Within DFT-PBEsol, SnAl$_{2}$C (space group R$\bar{3}$m, rhombohedral) is found to have an elastic tensor component C$_{13}$ of 45.34 GPa, an elastic tensor component C$_{33}$ of 201.7 GPa, an elastic tensor component C$_{44}$ of 16.90 GPa and a Voigt-Reuss-Hill Poisson ratio ν$_{VRH}$ of 0.313.
Within DFT-r2SCAN, Sr3Mg2Ag2P4 (space group P-3m1) is found to have an elastic tensor component C$_{13}$ of 28.87 GPa, an elastic tensor component C$_{33}$ of 94.52 GPa, an elastic tensor component C$_{44}$ of 39.96 GPa, a Voigt-Reuss-Hill Poisson ratio ν$_{VRH}$ of 0.219, a longitudinal sound speed in the polycrystalline material of 5.274 km s⁻¹ and a transverse acoustic velocity v$_{T}$ in polycrystalline form of 3.164 km s⁻¹.
Eu2InBi5 (space group I4/mmm) was studied in DFT-HSE06 (remark: not the ground state), where its elastic tensor component C$_{13}$ equals 38.73 GPa, its elastic tensor component C$_{33}$ equals 51.39 GPa, its elastic tensor component C$_{44}$ equals 21.91 GPa, its maximum local spin moment equals 6.991 μB, its Voigt-Reuss-Hill Poisson ratio ν$_{VRH}$ equals 0.348 and its longitudinal sound speed in the polycrystalline material equals 2.557 km s⁻¹.
Within DFT (LDA), FePdNi6 (space group P4/mmm) is found to have an elastic tensor component C$_{13}$ of 204.7 GPa, an elastic tensor component C$_{33}$ of 324.6 GPa, an elastic tensor component C$_{44}$ of 146.2 GPa, a maximum local spin moment of 2.704 μB, a magnetocrystalline anisotropy energy (MAE, easy axis positive) of -0.040 meV atom⁻¹ and a K$_{MCA}$ (> 0 for an easy axis) of -0.601 MJ/m³.
Within DFT-PBEsol, KInCl$_{3}$ (space group R3, rhombohedral) is found to have an elastic tensor component C$_{13}$ of 15.56 GPa, an elastic tensor component C$_{33}$ of 18.76 GPa, an elastic tensor component C$_{44}$ of 8.98 GPa, a Voigt-Reuss-Hill Poisson ratio ν$_{VRH}$ of 0.356, a longitudinal sound speed in the polycrystalline material of 3.104 km s⁻¹ and a transverse acoustic velocity v$_{T}$ in polycrystalline form of 1.468 km s⁻¹.
Ba3ZnP2O (space group P4/mmm) was studied in DFT-PBEsol, where its elastic tensor component C$_{13}$ equals 16.21 GPa, its elastic tensor component C$_{33}$ equals 144.8 GPa, its elastic tensor component C$_{44}$ equals 0.56 GPa and its Voigt-Reuss-Hill Poisson ratio ν$_{VRH}$ equals 0.374.
SrCaMgH$_{6}$ (space group P3m1, trigonal) was studied in DFT-r2SCAN, where its elastic tensor component C$_{13}$ equals 27.85 GPa, its elastic tensor component C$_{33}$ equals 97.00 GPa, its elastic tensor component C$_{44}$ equals 40.81 GPa, its Voigt-Reuss-Hill Poisson ratio ν$_{VRH}$ equals 0.187, its longitudinal sound speed in the polycrystalline material equals 6.277 km s⁻¹ and its transverse acoustic velocity v$_{T}$ in polycrystalline form equals 3.894 km s⁻¹.
Within DFT-PBEsol, Ba$_{3}$EuTi$_{4}$O$_{10}$ (space group I4/mmm, tetragonal) is found to have an elastic tensor component C$_{13}$ of 73.13 GPa, an elastic tensor component C$_{33}$ of 164.0 GPa, an elastic tensor component C$_{44}$ of 67.37 GPa, a maximum local spin moment of 6.717 μB, a Voigt-Reuss-Hill Poisson ratio ν$_{VRH}$ of 0.265 and a longitudinal sound speed in the polycrystalline material of 6.183 km s⁻¹.